tetragonal Al2Se2Te (I41md), Te-site I (ITe), substitution level 1/8; PBEsol; total spin moment ms of the cell 1 μB; maximum spin magnetic moment on a single atom 0.083 μB
V2Mo13 (P-1), (110) surface, 8.3 Å film; BLYP; DOS within ~0.2 eV of EF 0.886 states/eV per atom
Ti2NiAu (P4mm), (110) surface, 8.9 Å film; BEEF-vdW (remark: doubtful: it includes the strain energy of another functional's geometry); γ_surf 1.60 J/m²
tetragonal Ta2Nb5Rh (I4/mmm), neutral missing Ta atom (VTa), 32-atom host supercell, chemical potentials taken from the elemental phases; SCAN+rVV10 (remark: doubtful: it includes the strain energy of another functional's geometry); defect formation energy 3.46 eV
CsRbAu2 (Amm2), (110) surface, 12.1 Å film; HSE06; calculated band-gap energy 0.92 eV
HfTiNi2Cu2In2 (P-4m2), Sn substituting for In (site 1 of 2), 1 in 8; r²SCAN; substitution energy E_sub -0.17 eV
RuRh3 (P63/mmc), (0001) surface, 6.5 Å film; HISS; vacuum work function 4.93 eV
tetragonal ordered SrMg0.25Zn0.75 (I4/mmm); r²SCAN; E_f -0.12 eV/atom